Calculated properties

Cs2CuMgCl5 (space group Cmc21) was studied in r²SCAN+rVV10, where its calculated energy band gap equals 2.51 eV. GeSb4Se7 (space group P-3m1) was studied in r²SCAN+rVV10, where its bulk modulus divided by modulus of rigidity equals 1.56, its longitudinal speed of sound equals 3.46 km/s, its transverse acoustic velocity equals 2.03 km/s, its average elastic wave velocity v_m equals 2.25 km/s, its θ_Debye equals 225 K and its theoretical minimum κ_L equals 0.47 W/m-K. K2Li2CeO4 (space group C2/m) was studied in r²SCAN shifted to the HSE06 gap, where its direct absorption onset at α = 1 μm⁻¹ equals 4.49 eV, its calculated offset of the absorption onset above the band gap equals 0.18 eV, its direct absorption onset at α = 10 μm⁻¹ equals 4.75 eV, its direct optical absorption coefficient α at λ = 589 nm equals 0.00 per μm and its ideal solar cell efficiency for a 0.5 μm thick absorber with direct absorption only equals 0.0 %. Within r²SCAN+rVV10, C₁₂H₈F₃N₃O (space group #2) is found to have an E above hull of 296 meV/atom, a cohesive energy per atom of 5.18 eV/atom and a density of 1.69 g/cm3.